DFT results

Task: estimate the r2SCAN+rVV10 result for Zr(NMe2)4 adsorbed on bare β-Ga2O3(010) (coverage 0.73 per nm², intact) (remark: partly dissociated, with a bond stretched by over 18%; the surface is metastable, as it has a lower form; a bond of the surface opens).
Answer: distortion energy of the surface on adsorption 2.66 eV, energy cost of distorting the adsorbate from its free geometry to its adsorbed geometry 4.10 eV, interaction energy of the deformed adsorbate and surface -12.50 eV and non-local van der Waals contribution to the adsorption energy -1.09 eV

Task: estimate the PBEsol result for the band of the bend of GeH bonded to three Si (2 modes per cell) at the reacting site after the step Si-H* + MoO2Cl2 → Si-MoO2Cl* + HCl on Si0.5Ge0.5(100)-(2×1), with one H on each dimer atom (1.2 nm² cell) (remark: not checked against measurements; one random arrangement of the alloy; the product may have lower forms).
Answer: IR intensity per cell with the field normal to the surface 0.1 km/mol